First-principles data

We ran r2SCAN+rVV10 on the band of the bend of CH bonded to two C (the 3rd highest in wavenumber of 9 such; 2 modes per cell) at the reacting site after the step O-H* + SiPh(OMe)3 → O-SiPh(OMe)2* + MeOH on hydroxylated α-Al2O3(0001) with a bridging OH density of 15.3 nm⁻² (supercell cross-section 1.4 nm²) (remark: the product may have lower forms) and found that its share of the assigned vibration in the band is 77 %.